First-principles data

* α-cristobalite SiO₂(101) with 4.9 × 10¹⁴ F atoms/cm², recoil ejection of O from the surface, kick 50° from the outward normal at a random open azimuth to the O atom, which has 2 O-Si bonds to the surface and lies 1.42 Å below the highest atom, 1.63 nm² cell at 0 K: r²SCAN mean length of its O-Si bonds to the surface (before the kick) 1.61 Å, net atomic charge from Bader analysis of the O atom about to be kicked -1.61 e, pre-recoil average Bader net charge of the silicon atoms bonded to it 3.24 e